r²SCAN+rVV10 gives an O vacancy near the interface of Si4O5N2 on Si(001) (0.8 Å into the amorphous Si4O5N2 from interface 1, total charge 0, reaction: among the atoms of Si-Si + HF, a step that breaks F-H and forms Si-F and Si-H) (remark: one path at one site in one model; an end point may not be fully relaxed; may include a change elsewhere in the stack; the path dips below its end; the products have a lower arrangement; not checked against measurements) a relative energy of the final state (zero: separated neutral site and HF gas molecule) of -2.79 eV.